a-InGaZnO<sub>4</sub> (cooling rate 270 K/ps), O atom (bonded to 1 In, 1 Ga and 2 Zn; 3.26 Å from the defect) at an O vacancy (charge +2; the missing O was bonded to 1 In, 1 Ga and 1 Zn; nearest metals Zn at 1.7 Å, In at 2.1 Å, Ga at 2.9 Å, Zn at 3.2 Å and Zn at 3.5 Å) | LAK on r²SCAN geometries (remark: such values missed their lab check; a learned potential made the glass; includes a lasting rearrangement of the glass) | nuclear quadrupole coupling constant C_Q of ¹⁷O: 3.80 MHz